DFT results

| crystal | symmetry | functional | result | experiment |
|---|---|---|---|---|
| YIr2P | No. 141 | DFT-r2SCAN | ρ_calc 12.14 g/cm^3; E_hull (compound itself excluded from the hull) -9 meV/atom; E_coh 6.54 eV per atom; N(EF) 0.43 per eV per atom | - |
| In2HfS3 | No. 11 | rev-vdW-DF2 | ρ_calc 5.69 g/cm^3; E_hull (compound itself excluded from the hull) -7 meV/atom | - |
| strontium pyrotantalate (Sr2Ta2O7) | No. 227 | DFT-r2SCAN | ρ_calc 7.16 g/cm^3; E_hull (compound itself excluded from the hull) 56 meV/atom; E_coh 6.85 eV per atom | - |
| W3Fe3C | No. 227 | DFT-r2SCAN | ρ_calc 13.96 g/cm^3; E_hull (compound itself excluded from the hull) 89 meV/atom; E_coh 6.47 eV per atom; N(EF) 0.69 per eV per atom | - |
| PdAg5 | No. 65 | DFT-r2SCAN | ρ_calc 10.59 g/cm^3; E_hull (compound itself excluded from the hull) -1 meV/atom; N(EF) 0.24 per eV per atom | - |
| LiMgAg4 | No. 12 | DFT-r2SCAN | ρ_calc 7.51 g/cm^3; E_hull (compound itself excluded from the hull) 20 meV/atom; E_coh 2.59 eV per atom; N(EF) 0.27 per eV per atom | - |
| Th2SbN2 | No. 139 | r2SCAN+rVV10 | ρ_calc 9.03 g/cm^3; E_hull (compound itself excluded from the hull) -26 meV/atom; E_coh 6.75 eV per atom; N(EF) 0.18 per eV per atom | density 9.17 g/cm³ (U2N2Sb type, X-ray density) |
| VP2 | C2/m | DFT-r2SCAN | ρ_calc 4.59 g/cm^3; E_hull (compound itself excluded from the hull) -4 meV/atom; E_coh 4.47 eV per atom; N(EF) 0.11 per eV per atom | density 4.557 g/cm³ (X-ray) |